DFT results

| compound | space group | method | result |
|---|---|---|---|
| MnP-type platinum monogermanide | Pnma, No. 62 | DFT-r2SCAN | mass density 13.53 g/cm^3; formation energy with respect to competing phases -32 meV/atom; cohesive energy 5.24 eV/atom; DOS at E_F 0.24 per eV per atom |
| ordered GeSe₀.₇₅S₀.₂₅ | Pm, No. 6 | r2SCAN+rVV10 | mass density 5.05 g/cm^3; formation energy with respect to competing phases 31 meV/atom; cohesive energy 3.65 eV/atom |
| Ni3Be2 | I4/mmm | DFT-r2SCAN | mass density 7.16 g/cm^3; formation energy with respect to competing phases 12 meV/atom; cohesive energy 4.67 eV/atom; DOS at E_F 0.47 per eV per atom |
| Au₄Bi₆C₉Zr₁₂ | P-3, No. 147 | DFT-r2SCAN | mass density 9.38 g/cm^3; formation energy with respect to competing phases 62 meV/atom; cohesive energy 5.99 eV/atom; DOS at E_F 0.22 per eV per atom |